compound	space group	case	theory	cell parameter a [angstrom]	c [angstrom]	average of the 6 shortest interatomic distances from the doping site [angstrom]	change in average atomic volume [%]
Zn₂MgO₃	#164	aluminum-on-magnesium substitution (AlMg), biaxial ε∥ = +3% in (0001) ({111} in cubic indices), 1/4 substitution	PBEsol	3.102	7.251	1.990	1.061